crystal	system	functional	remark	ε(+1/0) − E_VBM (monoclinic HfO2) [eV]
V_O–NH complex near the m-HfO2(001)/a-SiO2 interface	6.2 Å into the amorphous SiO2 from interface 1	TASK	one site in one model; the same calculation in HSE06 missed its lab check	0.13